Simulation summary

Cs₃Sc(BO₃)₂ in P2₁/c, No. 14
functional: r²SCAN
density: 4.00 g/cm³
cohesive energy: 5.59 eV/atom

Sn₂TeS in Pmc2₁, No. 26
functional: r2SCAN+rVV10
density: 5.71 g/cm³
energy above competing phases: 43 meV/atom
cohesive energy: 3.49 eV/atom

K₃NbO₄ in P2/c, No. 13
functional: r2SCAN+rVV10
density: 3.61 g/cm³
energy above competing phases: 57 meV/atom
cohesive energy: 4.99 eV/atom

MgGa3GeN5 in C2221
functional: r²SCAN
density: 5.44 g/cm³
energy above competing phases: 27 meV/atom
cohesive energy: 4.46 eV/atom